Computed values

Formula  System  Theory  Remark  Initial-state O 1s binding-energy shift (relative to its element's mean in the defect-free film) [eV]  Initial-state O 1s binding-energy shift (relative to the same atom without the defect) [eV]
InGaZnO$_4$ (amorphous)  O atom (bonded to 3 In and 1 Zn; 3.03 Å from the defect) at an O vacancy (charge +2; the missing O was bonded to 1 In, 1 Ga and 2 Zn; nearest metals Zn at 2.2 Å, Zn at 2.4 Å, In at 2.4 Å, Ga at 3.0 Å and In at 3.6 Å)  r²SCAN  not checked against measurements; a learned potential made the glass; includes a lasting rearrangement of the glass; without the cell's charged background, about 0.2 eV higher per unit of positive charge; with the core hole its sign may differ  -0.37  0.03